Calculated properties

LiNi3Cu3Ge [Amm2] by r²SCAN+rVV10 => density of states within about 0.2 eV of the Fermi level 0.461 states/eV per atom
CFLa2 [R-3m] by SevenNet-l3i5 (machine-learned potential) => elastic constant C44 14.84 GPa, Poisson's ratio (Hill average) 0.355, longitudinal speed of sound in a polycrystal 4.079 km/s, transverse speed of sound in a polycrystal 1.932 km/s, elastic Debye temperature 237.1 K
O4RuTi [P21/c] by PBE => formation energy -1.79 eV/atom
Al4AuPd [R-3m], at 7.5 GPa by SCAN => density of states within about 0.2 eV of the Fermi level 0.319 states/eV per atom